We ran transition-state theory on ωB97M-V//r2SCAN+rVV10 on the reaction O-H* + WF6 → O-WF5* + HF on SiOCH model surface of methylated a-SiO2 (2.8 Si-CH3/nm², 1.4 OH/nm²) (10 Pa gas pressure, 1.45 nm² cell) (remark: r2SCAN+rVV10 missed its lab check on sticking probabilities; one patch of a glass that a learned potential made; the slab may have a lower form) and found that its log10(net TOF / s⁻¹) at 150 °C, without competing reactions is -5.8, its log10(net TOF / s⁻¹) at 250 °C, without competing reactions is -4.8, its log10(net TOF / s⁻¹) at 350 °C, without competing reactions is -4.1 and its log10(net TOF / s⁻¹) at 450 °C, without competing reactions is -3.5.